Task: estimate the DFT (PBEsol) result for the (110) surface of tetragonal MoZr2Mg in P4/mmm (slab thickness = 4.8 Å).
Answer: average DOS within approximately ±0.2 eV of the Fermi level 1.051 states/eV per atom

Task: estimate the DFT (PBEsol) result for hexagonal Al2In3Ti3 in P-62m (remark: without LO-TO splitting).
Answer: highest optical phonon frequency at Γ 323 cm-1

Q: What does DFT (r2SCAN) give for monoclinic SnGaAu3 in P21/m?
A: The ΔH_f is -0.10 eV/atom.

Q: What does DFT (PBEsol) give for BaPd2GeAs in I4/mmm?
A: The modulus of rigidity (Hill average) is 37.89 GPa, the Young's modulus (Voigt–Reuss–Hill average) is 99.99 GPa, the second-order elastic constant C11 is 139.9 GPa, the second-order elastic constant C12 is 63.44 GPa, the second-order elastic constant C13 is 71.97 GPa and the second-order elastic constant C33 is 136.4 GPa.